Calculated properties

[LDA on r2SCAN+rVV10 geometries] (11-20)-plane 180° domain wall of wz-InN, a-plane (armchair) inversion domain boundary, -4% basal-plane biaxial strain (remark: not checked against measurements; one structure has almost no gap): domain-wall energy = 329.5 mJ/m², Peierls energy barrier for one-step translation of the whole domain wall = 337.9 mJ/m²
[GGA-PBEsol] ZB AsIn, In-site Ta (Ta_In), q = +2 (remark: from a small supercell, whose images affect the defect strongly; the host's gap nearly or wholly closes in this functional): diagonal element of the isotropic on-site force-constant matrix of Ta = 16.0 eV/Å²
[ωB97M-V//ωB97X-D3(BJ)] gaseous InMe3(PMe3), name: trimethyl(trimethylphosphine)indium: change in cation energy upon geometry optimization from the neutral structure = -1.07 eV
[transition-state theory on r2SCAN+rVV10] methylated amorphous SiO2 with 2.8 Si-CH3/nm² and 1.4 OH/nm² (model of SiOCH), reaction PhCOOH → C7H5O2* + H* (by O-H scission, opening one of the surface's Si-O bonds; PhCOOH = benzoic acid), 1.45 nm² surface unit cell, gas-phase pressure of 10 Pa (remark: this method missed its lab check on sticking probabilities; one patch of a glass that a learned potential made; the slab may have a lower form; with estimated vibrations): log10(ν / s⁻¹) of the reaction out of the adsorbed state at 250 °C = 12.4, log10 of the forward rate constant from the adsorbed state (s⁻¹) at 250 °C = -3.6
[PBEsol + non-self-consistent spin-orbit coupling on rescaled r2SCAN geometries] Ta (Im-3m), free-standing 2.34 nm thick (110) film, 10 atomic layers, 300 K, current along [1-1-1] (remark: not checked against measurements): conductance per unit width in the ballistic limit = 42.0 G₀/nm, ballistic conductance per unit area = 1.40 ×10¹⁵ S/m², ratio of ballistic conductance per cross-sectional area to that of the bulk = 0.774, electrical conductivity normalized to the bulk value for the same constant relaxation time = 0.607
[r2SCAN on r2SCAN+rVV10 geometries] HfAl2O5 in the amorphous state, one He atom (remark: not checked against measurements; a learned potential made the glass): median lowest-site insertion energy E_ins (5 cells, free-gas reference, negative = bound) = 0.33 eV
[a collision-limit estimate on PBE0-D3(BJ)] gas-phase reaction TeH → Te + H (remark: not checked against measurements; spin-orbit coupling is treated only roughly): common logarithm of an upper bound on the high-pressure-limit rate constant in s⁻¹ at 200 °C = -14.8, common logarithm of an upper bound on the high-pressure-limit rate constant in s⁻¹ at 300 °C = -9.6, common logarithm of an upper bound on the high-pressure-limit rate constant in s⁻¹ at 400 °C = -5.9
[ωB97M-V//ωB97X-D3(BJ)] gas-phase dissociative electron attachment e⁻ + SiMeCl → SiCl⁻ + CH3 (remark: not checked against measurements): thermochemical threshold at 0 K = 2.09 eV
[r²SCAN] amorphous In2O3, O atom (bonded to 3 In; 3.59 Å from the defect) at an O vacancy holding two H (charge +2; as one H on metal and a hydroxyl; the missing O was bonded to 4 In; nearest metals In at 2.0 Å, In at 2.1 Å, In at 2.7 Å, In at 2.8 Å and In at 3.8 Å) (remark: such values missed their lab check; a learned potential made the glass): C_Q(¹⁷O) = 5.46 MHz, electric field gradient asymmetry parameter = 0.79
[B2GP-PLYP-D3(BJ)//ωB97X-D3(BJ)] gas-phase dissociative electron attachment e⁻ + ZnMe(NHtBu) → ZnMe⁻ + NHtBu (remark: not checked against measurements): thermochemical threshold at 0 K = 2.62 eV
[LDA on r2SCAN+rVV10 geometries] free-standing ZrO2 slab (parent phase: polar orthorhombic Pca21, orientation: (001), cation layers: 2), polar c axis, 1 F⁻ adsorbed on the positive surface and 1 O replaced by F on the negative surface per 27 Å² cell, faces labeled by the as-cut polarization (remark: not checked against measurements; the film left that phase as it relaxed, and what it became depends on the search; rough, as the bare film leaves this phase): energy change ΔE on adding charges to the faces of the bare film by uptake of HF and loss of H2O (per pair, negative when favoured) = -2.179 eV
[r2SCAN-D4//ωB97X-D3(BJ)] electron-attachment-induced cleavage of vapor-phase BeF2 into neutral BeF and the atomic fluorine anion (remark: not checked against measurements): thermochemical threshold at 0 K = 3.69 eV
[ωB97X-D3(BJ)] the reactant complex of the gas-phase oxidative addition NbCp(CO)3 + Si2H6 → Nb(SiH3)2Cp(CO)3, singlet: entropy relative to the separated reactants at 298 K and 1 bar = -165.0 J/(mol K), additional inter-reactant Nb–H bond distance = 1.81 Å, Mayer bond order (MBO) of the additional Nb–H bond linking the reactants = 0.47, additional inter-reactant C–Si bond distance = 2.63 Å, Mayer bond order (MBO) of the additional C–Si bond linking the reactants = 0.14, Hirshfeld partial charge summed over the first reactant's atoms = 0.13 e
[r²SCAN] hydrogen interstitial impurity at the (101) twin interface in MnP-type NiSi, 1 solute atom per 1.01 nm² (remark: not checked against measurements; the fracture surfaces are metastable): free-surface minus interface segregation energy per solute atom (Rice-Wang, negative = embrittling), with the most stable site on either fracture surface = -0.75 eV, areal change in separation energy caused by the solute, for the most favorable site on either fracture surface = -0.12 J m⁻², E(solute at its most stable site on either fracture surface) − E(solute on an interstitial site in bulk NiSi) = -1.53 eV
[r²SCAN] amorphous In-Zn-O with In:Zn = 1:5, O atom (bonded to 4 Zn; 3.91 Å from the defect) at interstitial H (charge +1; as a hydroxyl; nearest metals Zn at 2.5 Å, Zn at 2.5 Å, Zn at 2.5 Å, Zn at 2.6 Å and Zn at 2.7 Å) (remark: not checked against measurements; a learned potential made the glass; without the cell's charged background, about 0.2 eV higher per unit of positive charge; with the core hole its sign may differ): initial-state O 1s core-level shift (CLS) from the mean O binding energy in the defect-free film = -0.10 eV, initial-state O 1s core-level binding energy shift relative to the same atom in the defect-free structure = 0.17 eV
[r²SCAN] m-HfO2, O-site Se (Se_O), oxygen site having 3 hafnium neighbours, mean distance 2.08 Å, excess of spin-up over spin-down worth 0 μB at charge +6 and 1 μB at charge +5, charge +5 relaxed to a metastable form (remark: it has rearranged away from the named sites; one charge is never the lowest (negative U); an unsure charge correction; such values missed their lab check): E(q = +6, R_eq of q = +5) − E(q = +6, R_eq of q = +6) = 1.87 eV, S (q = +6, from the q = +5 geometry) = 39, effective vibrational quantum ħΩ at charge +6 along the generalized coordinate Q between charge states +6 and +5 = 45 meV, E(q = +5, R_eq of q = +6) − E(q = +5, R_eq of q = +5) = 1.52 eV, S (q = +5, from the q = +6 geometry) = 65, effective vibrational quantum ħΩ at charge +5 along the generalized coordinate Q between charge states +6 and +5 = 20 meV